* Si3CGe2(100) in I-4m2, d_slab = 3.6 Å: DFT-LDA electron affinity 4.36 eV